Relaxed structures from a DFT study of Sb on As's site at the Ga core of the 30° Shockley partial in GaAs (F-43m)

They can include metastable forms and reference structures, such as a clean host or a free molecule. Learned potentials proposed many of the starting structures, and made any amorphous part.

The defect in the dipole's cell (As287Ga288Sb), relaxed in r2SCAN:
576
Lattice="21.4436 -19.6645 0.9696 20.3312 19.6645 -0.8532 0 0 16.0337" pbc="T T T"
As 12.487 9.41 -0.36
Ga 28.727 10.223 -0.287
As 17.196 6.134 -0.184
As 24.153 6.121 -0.152
Ga 19.518 6.94 -0.151
Ga 26.459 6.935 -0.206
As 19.492 9.393 -0.164
As 26.43 9.387 -0.209
Ga 14.823 10.218 -0.234
Ga 21.809 10.207 -0.158
As 14.852 12.68 -0.206
Ga 24.116 13.477 -0.15
As 21.915 2.847 -0.072
Ga 17.262 3.683 -0.118
Ga 24.22 3.668 -0.098
As 21.805 12.662 -0.123
Ga 17.184 13.494 -0.133
As 24.138 15.932 -0.075
Ga 22.027 0.395 0.045
As 17.248 15.95 -0.047
Ga 19.58 16.781 -0.02
As 12.97 -0.456 0.142
Ga 15.215 0.415 0.053
Ga 26.862 -2.86 0.237
Ga 12.989 -2.917 0.288
As 29.29 -6.936 0.401
As 31.64 -3.583 0.394
Ga 10.732 -6.305 0.47
Ga 31.618 -6.064 0.495
As 10.759 -3.896 0.477
As 8.395 -7.007 0.596
Ga 6.1 -2.901 0.72
Ga 33.995 -2.802 0.86
As 6.14 -0.426 0.86
Ga 3.902 0.443 0.967
As 41.223 -0.42 1.099
Ga 38.935 0.42 1.159
As 4.219 2.885 1.204
As 34.16 -0.361 1.278
Ga 6.58 3.688 1.267
As 6.634 6.145 1.369
Ga 34.488 3.75 1.506
As 34.527 6.191 1.536
Ga 8.978 6.931 1.556
Ga 11.315 10.257 1.612
As 11.427 2.81 1.683
As 32.19 2.996 1.675
As 13.687 6.132 1.72
Ga 29.911 6.994 1.671
As 29.9 9.434 1.69
As 9.583 -0.621 1.764
Ga 13.743 3.676 1.797
Ga 27.681 3.676 1.849
As 27.625 6.132 1.789
Ga 16.015 6.949 1.803
As 15.996 9.406 1.782
As 22.965 9.388 1.843
Ga 18.324 10.216 1.82
Ga 25.275 10.201 1.803
As 25.265 12.653 1.835
As 18.434 2.855 1.91
As 25.385 2.852 1.909
Ga 20.747 3.667 1.919
As 20.681 6.12 1.862
Ga 22.994 6.935 1.853
As 18.336 12.674 1.872
Ga 20.657 13.489 1.891
As 23.223 -0.429 2.043
As 30.042 -0.408 1.955
Ga 25.521 0.399 2.008
As 20.709 15.945 1.976
Ga 23.025 16.775 1.958
As 16.278 -0.415 2.114
Ga 11.766 0.397 2.075
Ga 18.577 0.406 2.069
As 18.73 -16.783 2.208
Ga 21.042 -15.955 2.175
As 21.044 -3.688 2.19
Ga 16.41 -2.868 2.217
Ga 23.358 -2.878 2.19
As 21.106 -13.501 2.251
Ga 16.499 -12.668 2.312
Ga 23.425 -12.684 2.262
As 16.504 -10.218 2.335
As 23.447 -10.228 2.29
Ga 18.812 -9.406 2.291
Ga 25.771 -9.415 2.334
As 18.79 -6.954 2.274
As 25.766 -6.959 2.307
Ga 21.102 -6.14 2.257
As 14.118 -3.704 2.307
As 28.051 -3.679 2.285
Ga 30.371 -2.82 2.322
Ga 14.158 -6.157 2.352
Ga 28.091 -6.135 2.379
Ga 9.557 -3.009 2.408
Ga 32.168 0.656 2.377
As 30.439 -10.257 2.482
Ga 11.883 -9.44 2.465
As 11.865 -6.998 2.495
As 32.788 -6.931 2.534
Ga 7.236 -6.201 2.615
As 7.252 -3.756 2.67
Ga 7.494 0.415 2.746
Ga 35.13 -6.144 2.755
As 35.187 -3.686 2.84
Ga 37.54 -2.875 2.931
As 2.833 -0.424 2.976
Ga 0.549 0.423 3.035
As 37.787 -0.425 3.143
Ga 35.504 0.373 3.242
As 7.795 2.828 3.259
As 35.615 2.861 3.46
Ga 10.168 3.587 3.608
As 10.161 6.072 3.594
Ga 33.38 6.99 3.561
As 12.475 9.407 3.641
Ga 31.083 3.847 3.69
As 31.051 6.262 3.679
Ga 12.489 6.932 3.698
Ga 28.75 10.224 3.713
As 14.926 2.853 3.845
As 28.841 2.86 3.842
As 17.188 6.123 3.823
Ga 26.468 6.945 3.798
As 19.489 9.394 3.81
As 26.451 9.397 3.787
Ga 14.799 10.224 3.762
As 14.841 12.688 3.801
As 21.925 2.835 3.923
Ga 17.254 3.668 3.895
Ga 24.222 3.667 3.907
As 24.162 6.122 3.853
Ga 19.509 6.936 3.857
Ga 21.81 10.214 3.851
As 21.819 12.669 3.882
Ga 17.169 13.515 3.868
Ga 24.134 13.488 3.858
As 24.182 15.947 3.93
Ga 22.066 0.388 4.037
Ga 28.913 0.38 3.98
As 17.228 15.964 3.965
Ga 19.561 16.78 3.993
As 19.768 -0.422 4.063
As 26.628 -0.424 4.057
Ga 15.057 0.409 4.087
As 22.184 -16.781 4.173
Ga 17.577 -15.961 4.231
Ga 24.512 -15.951 4.184
As 17.578 -3.692 4.217
As 24.531 -3.695 4.22
Ga 19.88 -2.873 4.184
As 12.733 -0.436 4.198
As 17.639 -13.503 4.299
As 24.583 -13.497 4.269
Ga 19.949 -12.683 4.264
Ga 26.914 -12.684 4.332
As 19.965 -10.226 4.293
Ga 22.281 -9.411 4.29
As 15.329 -6.964 4.341
As 22.265 -6.957 4.271
Ga 17.632 -6.143 4.279
Ga 24.586 -6.147 4.295
Ga 12.942 -2.884 4.3
Ga 26.848 -2.868 4.253
As 13.052 -10.24 4.438
As 26.948 -10.223 4.352
Ga 15.351 -9.412 4.351
As 29.296 -6.933 4.409
As 31.658 -3.582 4.4
Ga 29.281 -9.406 4.461
Ga 10.675 -6.141 4.487
Ga 31.627 -6.065 4.5
As 10.639 -3.662 4.5
As 8.389 -6.993 4.603
Ga 6.17 -2.9 4.722
As 6.417 -0.436 4.818
Ga 34.039 -2.842 4.853
Ga 4.09 0.418 4.938
Ga 32.255 0.651 4.861
As 41.152 -0.421 5.128
Ga 38.864 0.418 5.201
As 4.249 2.875 5.202
As 34.38 -0.429 5.273
Ga 6.596 3.679 5.26
As 6.646 6.14 5.365
Ga 34.51 3.755 5.485
As 34.535 6.195 5.544
As 32.228 2.976 5.638
Ga 8.985 6.932 5.558
Ga 11.323 10.258 5.626
As 11.382 2.785 5.713
As 13.674 6.113 5.734
Ga 29.904 7.005 5.71
As 29.894 9.442 5.714
Ga 18.258 10.251 5.737
Ga 13.72 3.648 5.814
Ga 27.671 3.682 5.828
As 20.693 6.087 5.85
As 27.619 6.138 5.798
Ga 16.008 6.933 5.809
As 15.959 9.396 5.769
As 22.997 9.387 5.833
Ga 25.297 10.197 5.8
As 25.264 12.649 5.849
As 30.243 -0.351 5.949
As 18.439 2.85 5.916
As 25.375 2.852 5.919
Ga 20.759 3.643 5.913
Ga 22.998 6.93 5.86
As 18.33 12.695 5.858
Ga 20.664 13.487 5.892
Ga 18.593 0.402 6.04
Ga 25.483 0.399 6.047
As 20.717 15.945 5.973
Ga 23.034 16.784 5.95
As 16.301 -0.426 6.06
As 23.194 -0.429 6.074
As 18.715 -16.784 6.221
Ga 21.031 -15.954 6.187
As 21.04 -3.689 6.205
Ga 16.411 -2.877 6.21
Ga 23.352 -2.877 6.204
As 21.101 -13.499 6.261
Ga 16.504 -12.665 6.319
Ga 23.42 -12.676 6.271
As 16.505 -10.216 6.348
As 23.449 -10.221 6.298
Ga 18.812 -9.405 6.303
Ga 25.775 -9.407 6.344
As 18.788 -6.953 6.288
As 25.775 -6.949 6.315
Ga 14.162 -6.163 6.346
Ga 21.099 -6.141 6.27
As 14.119 -3.711 6.285
As 28.075 -3.66 6.289
Ga 30.401 -2.784 6.319
Ga 11.625 0.384 6.272
Ga 11.88 -9.444 6.441
As 11.866 -7.003 6.437
Ga 28.103 -6.121 6.385
As 30.447 -10.258 6.491
As 32.787 -6.931 6.546
Ga 7.233 -6.211 6.632
Ga 9.526 -3.007 6.625
As 7.228 -3.771 6.715
Ga 35.127 -6.144 6.774
As 35.174 -3.685 6.878
As 2.871 -0.414 6.913
Ga 7.352 0.439 6.946
Ga 37.524 -2.872 6.957
Ga 0.581 0.423 6.991
As 37.706 -0.414 7.201
As 9.516 -0.614 7.256
Ga 35.41 0.447 7.334
As 7.758 2.857 7.288
As 35.6 2.904 7.48
Ga 10.148 3.606 7.631
As 10.154 6.085 7.606
Ga 33.372 6.995 7.567
Ga 31.085 3.728 7.675
As 31.07 6.181 7.677
Ga 12.488 6.936 7.709
As 12.49 9.409 7.658
Ga 28.729 10.223 7.731
As 28.813 2.884 7.839
As 17.176 6.099 7.833
Ga 26.462 6.936 7.811
As 26.434 9.388 7.807
Ga 14.825 10.222 7.785
As 14.851 12.68 7.811
Ga 29 0.44 7.913
As 14.934 2.835 7.851
As 21.915 2.842 7.945
Ga 17.244 3.656 7.899
Ga 24.218 3.664 7.919
As 24.156 6.117 7.864
Ga 19.521 6.805 7.869
Sb 19.488 9.394 7.852
Ga 21.932 10.253 7.858
As 21.832 12.695 7.893
Ga 17.182 13.49 7.884
Ga 24.136 13.502 7.866
As 24.148 15.95 7.942
As 26.7 -0.411 8.033
As 17.25 15.947 7.969
Ga 19.582 16.779 7.997
As 19.724 -0.42 8.082
Ga 15.209 0.401 8.07
Ga 22.027 0.392 8.062
As 22.192 -16.782 8.172
Ga 17.578 -15.957 8.247
Ga 24.521 -15.954 8.182
As 17.561 -3.687 8.229
As 24.542 -3.687 8.226
Ga 19.866 -2.87 8.195
As 12.965 -0.464 8.159
As 17.638 -13.5 8.31
As 24.587 -13.499 8.268
Ga 19.949 -12.681 8.275
Ga 26.92 -12.694 8.334
As 19.969 -10.226 8.301
Ga 22.284 -9.409 8.3
As 22.272 -6.955 8.279
Ga 17.619 -6.14 8.29
Ga 24.592 -6.141 8.302
Ga 12.986 -2.923 8.305
Ga 26.861 -2.859 8.253
As 13.031 -10.22 8.447
As 26.949 -10.231 8.357
Ga 15.339 -9.411 8.361
As 15.313 -6.96 8.352
As 29.293 -6.936 8.418
As 31.642 -3.585 8.411
Ga 29.28 -9.41 8.467
Ga 10.731 -6.307 8.487
Ga 31.622 -6.066 8.512
As 10.756 -3.898 8.494
As 8.394 -7.008 8.613
Ga 6.109 -2.89 8.737
Ga 33.999 -2.806 8.877
As 6.144 -0.419 8.877
Ga 3.903 0.445 8.983
As 41.225 -0.422 9.116
Ga 38.935 0.415 9.176
As 4.22 2.887 9.221
As 34.162 -0.364 9.295
Ga 6.581 3.689 9.284
As 6.635 6.146 9.386
Ga 34.488 3.748 9.522
As 34.527 6.19 9.552
Ga 8.98 6.931 9.574
Ga 11.322 10.256 9.635
As 11.425 2.809 9.7
As 32.19 2.995 9.691
As 13.688 6.131 9.739
Ga 29.91 6.995 9.689
As 29.897 9.435 9.712
As 9.583 -0.621 9.782
Ga 13.741 3.673 9.815
As 27.624 6.133 9.807
Ga 16.018 6.944 9.825
As 15.966 9.404 9.823
Ga 25.299 10.201 9.834
As 18.433 2.849 9.927
As 25.383 2.852 9.927
Ga 27.68 3.677 9.867
As 20.693 6.086 9.898
Ga 22.998 6.932 9.867
As 22.998 9.389 9.876
As 18.327 12.704 9.912
As 25.27 12.655 9.852
Ga 20.663 13.489 9.913
As 30.042 -0.409 9.971
Ga 25.52 0.399 10.026
Ga 20.755 3.643 9.951
Ga 18.261 10.26 9.961
As 20.71 15.946 9.994
Ga 23.027 16.778 9.976
As 16.276 -0.42 10.131
As 23.22 -0.426 10.065
Ga 11.766 0.395 10.093
Ga 18.575 0.402 10.087
As 18.73 -16.787 10.225
Ga 21.041 -15.956 10.192
As 21.043 -3.688 10.207
Ga 16.409 -2.871 10.234
Ga 23.356 -2.875 10.209
As 21.106 -13.502 10.268
Ga 16.498 -12.669 10.329
Ga 23.425 -12.684 10.278
As 23.448 -10.228 10.306
Ga 18.811 -9.406 10.308
Ga 25.772 -9.415 10.349
As 18.789 -6.954 10.291
As 25.767 -6.958 10.323
Ga 21.101 -6.14 10.274
As 14.117 -3.706 10.325
As 28.052 -3.679 10.301
Ga 30.372 -2.821 10.338
As 16.503 -10.219 10.352
Ga 14.157 -6.159 10.37
Ga 28.092 -6.135 10.395
Ga 9.559 -3.009 10.426
Ga 32.169 0.654 10.393
As 30.445 -10.257 10.501
Ga 11.88 -9.441 10.484
As 11.863 -6.998 10.513
As 32.791 -6.932 10.553
Ga 7.239 -6.199 10.633
As 7.254 -3.754 10.687
Ga 35.132 -6.147 10.777
Ga 7.496 0.418 10.765
As 35.189 -3.689 10.859
Ga 37.545 -2.885 10.953
As 2.833 -0.422 10.993
Ga 0.549 0.422 11.053
As 37.79 -0.432 11.162
Ga 35.507 0.369 11.259
As 7.795 2.83 11.277
As 35.616 2.858 11.476
Ga 10.168 3.588 11.626
As 10.16 6.072 11.612
Ga 33.38 6.989 11.577
Ga 31.084 3.846 11.706
As 31.052 6.261 11.697
Ga 12.489 6.931 11.717
As 12.473 9.406 11.674
Ga 28.751 10.224 11.74
As 17.188 6.123 11.845
Ga 26.469 6.945 11.818
As 26.451 9.397 11.825
Ga 14.797 10.222 11.807
As 14.841 12.687 11.827
As 14.927 2.854 11.862
As 28.842 2.86 11.858
Ga 17.254 3.668 11.911
Ga 24.223 3.667 11.927
As 24.162 6.122 11.872
Ga 19.509 6.936 11.876
As 19.49 9.395 11.892
Ga 21.811 10.214 11.867
As 21.819 12.669 11.903
Ga 17.168 13.515 11.912
Ga 24.134 13.488 11.873
As 24.183 15.947 11.947
Ga 28.914 0.379 11.996
As 21.925 2.836 11.961
As 17.228 15.964 11.998
Ga 19.561 16.78 12.013
As 19.768 -0.422 12.082
As 26.628 -0.424 12.074
Ga 15.057 0.409 12.104
Ga 22.065 0.39 12.064
As 22.184 -16.781 12.19
Ga 17.577 -15.962 12.247
Ga 24.512 -15.951 12.201
As 17.578 -3.692 12.235
As 24.531 -3.695 12.237
Ga 19.88 -2.872 12.203
As 12.733 -0.435 12.215
As 17.639 -13.504 12.315
As 24.583 -13.497 12.286
Ga 19.949 -12.683 12.28
Ga 26.914 -12.684 12.349
As 19.965 -10.227 12.309
Ga 22.281 -9.411 12.306
As 22.265 -6.957 12.288
Ga 17.632 -6.143 12.297
Ga 24.586 -6.147 12.311
Ga 12.942 -2.884 12.317
Ga 26.849 -2.868 12.27
As 26.947 -10.224 12.368
Ga 15.351 -9.412 12.368
As 15.329 -6.964 12.358
As 29.296 -6.933 12.425
As 31.659 -3.582 12.416
As 13.053 -10.24 12.455
Ga 29.28 -9.406 12.477
Ga 10.675 -6.141 12.505
Ga 31.626 -6.065 12.518
As 10.639 -3.662 12.518
As 8.389 -6.992 12.622
Ga 6.171 -2.901 12.739
As 6.416 -0.437 12.834
Ga 34.039 -2.842 12.87
Ga 32.256 0.649 12.876
Ga 4.09 0.418 12.956
As 41.152 -0.421 13.146
Ga 38.864 0.418 13.219
As 4.248 2.874 13.219
As 34.38 -0.429 13.291
Ga 6.595 3.678 13.278
As 6.644 6.139 13.383
Ga 34.51 3.754 13.501
As 34.536 6.194 13.56
Ga 8.983 6.931 13.576
Ga 11.313 10.259 13.648
As 11.385 2.787 13.731
As 32.229 2.975 13.654
Ga 29.906 7.004 13.727
As 29.899 9.441 13.735
Ga 13.723 3.652 13.832
Ga 27.673 3.681 13.846
As 13.675 6.115 13.752
As 27.62 6.137 13.817
Ga 16.007 6.939 13.832
As 15.993 9.398 13.809
Ga 25.274 10.196 13.832
As 18.439 2.856 13.933
As 25.378 2.853 13.937
Ga 20.751 3.667 13.945
As 20.683 6.12 13.885
Ga 22.996 6.934 13.875
As 22.964 9.386 13.867
Ga 18.323 10.21 13.878
As 25.259 12.647 13.867
As 18.339 12.668 13.897
Ga 20.66 13.488 13.914
As 30.244 -0.352 13.965
As 20.716 15.944 13.992
Ga 23.033 16.781 13.968
As 16.303 -0.421 14.077
As 23.196 -0.431 14.095
Ga 18.595 0.406 14.058
Ga 25.484 0.399 14.065
As 18.715 -16.784 14.238
Ga 21.031 -15.954 14.204
As 21.041 -3.689 14.222
Ga 16.412 -2.873 14.227
Ga 23.353 -2.879 14.222
As 21.101 -13.499 14.278
Ga 16.504 -12.665 14.335
Ga 23.42 -12.677 14.288
As 23.448 -10.222 14.314
Ga 18.813 -9.405 14.319
As 18.788 -6.953 14.305
As 25.775 -6.95 14.331
Ga 21.1 -6.141 14.286
As 14.12 -3.709 14.302
As 28.075 -3.66 14.305
Ga 30.4 -2.784 14.335
Ga 11.626 0.385 14.289
As 16.506 -10.216 14.364
Ga 25.774 -9.408 14.359
Ga 14.163 -6.161 14.363
Ga 28.102 -6.121 14.401
As 30.44 -10.258 14.51
Ga 11.884 -9.444 14.46
As 11.868 -7.002 14.454
As 32.784 -6.93 14.565
Ga 9.524 -3.008 14.643
Ga 7.23 -6.214 14.651
As 7.226 -3.773 14.733
Ga 35.124 -6.142 14.796
As 35.172 -3.683 14.897
As 2.871 -0.416 14.931
Ga 37.52 -2.865 14.979
Ga 0.581 0.423 15.009
Ga 7.35 0.436 14.964
As 37.704 -0.408 15.22
As 9.516 -0.614 15.273
As 7.758 2.855 15.305
Ga 35.408 0.45 15.351
As 35.599 2.906 15.498
Ga 10.147 3.605 15.648
As 10.152 6.084 15.622
Ga 33.374 6.994 15.584
Ga 31.087 3.727 15.692
As 31.073 6.179 15.694
Ga 12.485 6.937 15.725
Ga 29.001 0.439 15.929
As 14.949 2.853 15.869
As 28.816 2.883 15.856
As 26.702 -0.412 16.05
As 19.725 -0.418 16.099
As 22.192 -16.782 16.189
Ga 24.52 -15.955 16.199
As 17.562 -3.686 16.245
As 24.543 -3.69 16.242
Ga 19.867 -2.869 16.212
Ga 17.578 -15.955 16.263
As 17.638 -13.499 16.327
As 24.586 -13.5 16.285
Ga 19.949 -12.681 16.292
As 19.969 -10.226 16.318
Ga 22.284 -9.409 16.316
As 22.272 -6.955 16.296
Ga 17.621 -6.139 16.307
Ga 24.593 -6.143 16.319
Ga 26.919 -12.695 16.351
As 26.944 -10.231 16.375
Ga 15.342 -9.41 16.377
As 15.315 -6.959 16.369
As 13.035 -10.22 16.463
Ga 29.273 -9.409 16.485
